Task: estimate the DFT (PBEsol) result for substitutional C (C_W) in the off-centre configuration in W₅Si₃ (I4/mcm, no. 140) (W(16k)) (remark: not checked against measurements).
Answer: relative formation energy of C (most stable site = 0) under extreme W-rich conditions, at which a native defect forms at no energy cost 1.85 eV, relative formation energy of C (most stable site = 0) under extreme Si-rich conditions, at which a native defect forms at no energy cost 0.75 eV and ΔE_f relative to the most stable C site (midpoint chemical potentials) 0.81 eV